r2SCAN+rVV10 on r2SCAN geometries gives the recoil ejection of Ga from the surface of pristine In0.5Ga0.5As(110) (velocity given to the Ga atom at 25° from the outward normal, random unshadowed azimuth, Ga-As bonds to the surface: 3, 0.84 Å beneath the highest atom, 1.46 nm² cell, T = 0 K) (remark: not checked against measurements) a frozen-geometry removal energy E_rem of neutral Ga of 6.04 eV.
r2SCAN ΔSCF on r2SCAN+rVV10 geometries gives a surface Ir atom (bonded to 9 Ir, and to O of the adsorbate; 0.1 Å above the adsorbate-free surface's top heavy atom) beside intact adsorbed tBuOH on clean (111) surface of iridium (adsorbed at a surface density of 0.98 × 10¹⁴ per cm²) (remark: its lab check passed, but had no case like this) an Ir 4f7/2 binding energy (referenced to the Fermi level, calibrated to one measured line) of 60.61 eV, an EB(Ir 4f7/2) − EB(substrate Ir 4f7/2) of -0.20 eV, an initial-state contribution to the Ir 4f7/2 core-level shift relative to the substrate peak of -0.21 eV and a final-state component of the Ir 4f7/2 CLS (referenced to the substrate line) of 0.01 eV.
HSE predicts that the Zr_Hf–Mg_Hf complex in baddeleyite-type hafnium oxide (charge -1, spin 1/2, about C1 symmetry, nucleus: Hf with 7 O at 2.04 to 2.23 Å, 2.23 Å from the atom with the most spin) (remark: this charge is never the stable one; the isotropic part lacks core polarization) has an isotropic hyperfine coupling constant of ¹⁷⁷Hf of -16.0 MHz and a ¹⁷⁷Hf dipolar HFC A_dip (A∥ = A_iso + 2A_dip) of -0.73 MHz.
ωB97X-D3(BJ) gives an intermediate in the gas-phase ligand-exchange reaction Ti(CH3)Cl3 + Al(C2H5)3 → Ti(C2H5)Cl3 + Al(C2H5)2(CH3) (singlet state, old and new bonds both present) an entropy change from the isolated reactants at 298 K and 1 bar of -217.7 J/(mol K), a length of the extra titanium-aluminum bond connecting the two reaction partners of 2.49 angstrom, a Ti-Al Mayer bond order (extra bond between the reactants) of 0.34, a length of the extra titanium-carbon bond connecting the two reaction partners of 2.44 angstrom, a Ti-C Mayer bond order (extra bond between the reactants) of 0.50 and a Hirshfeld charge of the first reactant fragment of -0.18 e.
RPBE gives a twofold-coordinated O with a dangling bond (bonded to two Al) near the a-Al2O3/monolayer-MoS2 interface (1.7 Å into the amorphous Al2O3 from interface 1, total charge 0, reaction: O-H + H′2 → O-H′ + HH′) (remark: one path at one site in one model; an end point may not be fully relaxed; the path dips below its start; not checked against measurements) a total-energy change from initial to final state of -0.07 eV.
RPBE//r2SCAN+rVV10 predicts that the reaction O(g) → O(surface) on (010) surface of NiSi (indexed in Pnma with b as the shortest axis), initially clean, following adsorption of 10.6 oxygen atoms per nm² (in-plane supercell area: 1.13 nm2) (remark: not checked against measurements; a rebuilt layer, which a real surface needn't reach; the starting surface has a lower form) has a mean reaction energy between zero coverage and this coverage of -6.35 eV.
harmonic transition-state theory on RPBE//rev-vdW-DF2 gives SiF2(ads) → SiF(ads) + F(ads) on CoSi2(110) with mixed Co/Si termination a log10 of the forward rate constant in s⁻¹ at 200 °C of 4.7, a log10 of the forward rate constant in s⁻¹ at 300 °C of 6.0, a log10 of the forward rate constant in s⁻¹ at 400 °C of 7.0, a log10 of the backward rate constant in site⁻¹ s⁻¹ at 300 °C and unit coverages of 4.4 and a log10 of the reaction probability per gas-surface collision at 300 °C of 0.0.
HSE06//r2SCAN+rVV10 gives the removal of one surface atom as Ge(g) on H-terminated Ge(110) (one H per top Ge) with 1.5 O per nm² adsorbed (in-plane supercell area: 1.36 nm2) (remark: not checked against measurements; an upper bound) a removal energy of the most easily removed site found, with surface species providing any ligands of 5.56 eV.
r2SCAN ΔSCF predicts that the O atom (of those within 4 Å) whose 1s level changes most at an O vacancy holding two H (charge 0) in amorphous In-Zn oxide (In:Zn = 5:1) (remark: not checked against measurements; a learned potential made the glass; some sites aren't minima in HSE06; some sites include a lasting rearrangement of the glass) has a ΔEB(O 1s) relative to the O average in the defect-free film (mean of 8 sites) of -0.12 eV, a lowest of 8 site-resolved oxygen 1s binding-energy shifts, with the oxygen mean in the defect-free film taken as zero of -0.82 eV, an O 1s BE shift vs. the defect-free film's O mean (highest of 8 sites) of 0.26 eV, an O 1s XPS BE shift variability between sites (1 SD, n = 8) of 0.35 eV, a site-averaged oxygen 1s core-electron binding energy shift (ΔCEBE) for the 3 sites bonded to 3 indium and 1 zinc atoms, relative to the oxygen mean in the defect-free film of -0.19 eV and a mean shift in O 1s core-electron binding energy (ΔCEBE) across the 4 sites whose first coordination shell is 4 In, measured from the O average in the defect-free film of 0.10 eV.
ωB97X-D3(BJ) predicts that the reactant complex of the gas-phase protolysis RhF6 + CH3CH2OH → Rh(CH3CH2O)F5 + HF (quartet) has an entropy change from the isolated reactants at 298 K and 1 bar of -125.6 J/(mol K), a Hirshfeld charge of the first reactant fragment of -0.46 e and a total spin population on the atoms of the first reactant of 2.00.
binary-encounter-Bethe (BEB) theory on Hartree-Fock orbitals with an ωB97M-V threshold predicts that gaseous MgH(NEt2) (name: (diethylamido)hydridomagnesium) (remark: this method missed its lab check) has a maximum total ionisation cross section by electron impact of 16.5 Å².
r2SCAN ΔSCF on r2SCAN+rVV10 geometries predicts that a surface O atom (bonded to H and Zn, and to Al of the adsorbate; donating an H bond to O; 0.7 Å above the adsorbate-free surface's top heavy atom) beside reacted AlMe3 (split into C2H6Al (on O) and CH3 (on Zn)) on hydroxylated wurtzite ZnO(0001), with 5.6 bridging OH per nm² (coverage 0.92 per nm²) (remark: its lab check passed, but had no case like this; the slab has an unscreened polarization field; the slab's own field lowers the top's lines by roughly 0.2 eV against the substrate's; other products may be lower) has an O 1s core-level binding energy (CLBE, from the surface's pre-adsorption vacuum level, aligned to one measured peak) of 534.52 eV, an EB(O 1s) − EB(substrate O 1s) of 1.25 eV and an initial-state contribution to the O 1s core-level shift relative to the substrate peak of -0.14 eV.